- tetragonal lead hafnium oxide (PbHfO₃) (P4mm), +0.8% uniaxial strain parallel to [001]: PBEsol strain energy per atom 0.437 meV/atom, stress along the uniaxial loading direction (positive for tension) 1.206 GPa
- tetragonal Ru₂TaTi (P4/mmm), uniaxially strained by +2% along [001], zero transverse strain: PET-OMat-S (machine-learned potential) strain energy per atom 5.303 meV/atom, stress along the uniaxial loading direction (positive for tension) 5.537 GPa
- tetragonal Pt₂RbCs₃Cl₁₂ (P4̄m2), shear strain of +6.75% between the [001] and [100] directions: PET-MAD-S 1.6 (machine-learned potential) strain energy per atom 3.752 meV/atom, τ 0.577 GPa
- tetragonal Ti₂CaSrO₆ (I4̄2m), -0.5% uniaxial strain parallel to [110]: rigid-ion Morse (force field) strain energy per atom 0.169 meV/atom, stress along the uniaxial loading direction (positive for tension) -0.948 GPa